Calculated properties

compound, symmetry, case, functional, result
CaPtCuGe2, I-4m2, -, SevenNet-0 (machine-learned potential), lowest Γ-point phonon frequency excluding acoustic modes (imaginary reported as negative) -55.88 cm⁻¹
Pb3SeSn2Te4, R-3m, -, MACE-MPA-0 (machine-learned potential), lowest Γ-point phonon frequency excluding acoustic modes (imaginary reported as negative) 26.13 cm⁻¹
Ag4CaMg, F-43m, -, MACE-MPA-0 (machine-learned potential), lowest Γ-point phonon frequency excluding acoustic modes (imaginary reported as negative) 38.65 cm⁻¹
Cs2SrOsO6, Fm-3m, -, PET-OMat-S (machine-learned potential), lowest Γ-point phonon frequency excluding acoustic modes (imaginary reported as negative) 80.45 cm⁻¹
FeNiPt, I4mm, -, DFT (r2SCAN), lowest Γ-point phonon frequency excluding acoustic modes (imaginary reported as negative) 127.6 cm⁻¹
Ba2FInO3, P4/nmm, (001)-plane biaxial strain: -2%, DFT (PBEsol), lowest Γ-point phonon frequency excluding acoustic modes (imaginary reported as negative) 41.15 cm⁻¹; one-third of the trace of the high-frequency dielectric tensor 3.937; directionally averaged long-wavelength refractive index 1.984; extraordinary minus ordinary refractive index -0.047
Y2IrSi, Amm2, +1% uniaxial strain along [001], hybrid DFT (HSE06), lowest Γ-point phonon frequency excluding acoustic modes (imaginary reported as negative) 90.83 cm⁻¹
Ba3OS2, P-3m1, +2.4% uniaxial strain along [1-100], MACE-MPA-0 (machine-learned potential), lowest Γ-point phonon frequency excluding acoustic modes (imaginary reported as negative) -47.23 cm⁻¹
Al5P4As, I-4m2, at 1 GPa, DFT (PBEsol), "lowest Γ-point phonon frequency excluding acoustic modes (imaginary reported as negative) 82.91 cm⁻¹; κl,avg (300 K) 40.06 W m-1 K-1; lattice contribution to the thermal conductivity normal to the c axis at 300 K 46.75 W m-1 K-1; average κL at 300 K (isotopically pure) 40.06 W m-1 K-1"
Ag2Cu2LaMg, P-3m1, using the MgLaAg2Zn2 cell parameters, DFT (PBEsol), lowest Γ-point phonon frequency excluding acoustic modes (imaginary reported as negative) 60.78 cm⁻¹
V2Co3Ni, Cmmm, at 10 GPa, PET-OMat-S (machine-learned potential), lowest Γ-point phonon frequency excluding acoustic modes (imaginary reported as negative) 150.6 cm⁻¹
AuCoCu, P3m1, (11-20)-plane biaxial strain: +2%, DFT (r2SCAN), lowest Γ-point phonon frequency excluding acoustic modes (imaginary reported as negative) 52.10 cm⁻¹